Calculated properties

## Pb3SnS2Se2 (No. 65), neutral missing Pb atom (v_Pb) (next to 2 S and 4 Se), calculated in a cell of 32 atoms
HLE16 results
calculated gap between filled and empty levels: 0.561 eV

## LiSrP (lithium strontium phosphide) (No. 194), (11-20) surface, film 6.5 angstroms in thickness
PBEsol results
ionization potential: 3.45 eV

## PtNi4Cu4 (I4/mmm), (100) surface, 7.6 Å film
r²SCAN results
remark: doubtful
net magnetic moment: 0.32 μB per atom

## Fe6Al2B (iron aluminum boride) (No. 189), neutral antisite Fe on the Al sublattice (Fe_Al), supercell size: 27 atoms, reference: pure elements
PBEsol results
formation energy: 1.31 eV

## ZrTi3N2 (zirconium titanium nitride) (No. 38), (0 1 0) surface, film 6.9 angstroms in thickness
HSE06 results
density of states within about 0.2 eV of the Fermi level: 0.358 states/eV per atom

## LaYTiO5 (lanthanum yttrium titanium oxide) (No. 1), neutral missing Ti atom (v_Ti), calculated in a cell of 32 atoms
RS-DDH results
calculated widest gap near the Fermi level: 2.570 eV
calculated gap between filled and empty levels: 2.570 eV
net spin moment of the cell: 4 μB
largest spin moment on one atom: 1.171 μB

## VTa2NbC4 (vanadium tantalum niobium carbide) (No. 166), Mo replacing Nb (Mo_Nb), substituted fraction x = 1/4
HSE06 results
substitution energy: 1.56 eV

## Ir2Rh intermetallic (No. 164), (10-11) surface, film 11.0 angstroms in thickness
r²SCAN results
surface energy: 3.02 J/m²

## K3TiNb2O9 (P-3m1), neutral O interstitial, 30-atom cell
r²SCAN results
largest shift of a host atom: 0.427 Å

## SrAu10Al2 intermetallic (No. 2), Pt replacing Au (Pt_Au) (next to 2 Al, 7 Au and 1 Sr), substituted fraction x = 1/20
r²SCAN results
lattice constant a: 5.522 Å
lattice constant b: 6.697 Å
lattice constant c: 7.731 Å
mean distance from the doped site to its 10 nearest neighbours: 2.913 Å
change in volume per atom: -0.496 %

## Ca2RhAgN (P4/mmm), neutral Ag-on-Rh antisite, 30-atom cell, from the pure elements
HSE06 results
remark: doubtful: it includes the strain energy of another functional's geometry
formation energy: 2.14 eV

## BaCuAlSi2 (barium copper aluminum silicide) (No. 119), (1 0 0) surface, film 8.7 angstroms in thickness
HSE06 results
work function: 3.27 eV